DFT results

optB88-vdW//rev-vdW-DF2 gives C2H2 adsorbed on Al/Co-terminated CoAl(110) (remark: the same calculation in rev-vdW-DF2 missed its lab check on binding energies) a harmonic free energy of adsorption at 10 Pa (200 °C) of -1.64 eV, a harmonic free energy of adsorption at 10 Pa (300 °C) of -1.38 eV and a harmonic free energy of adsorption at 10 Pa (400 °C) of -1.13 eV.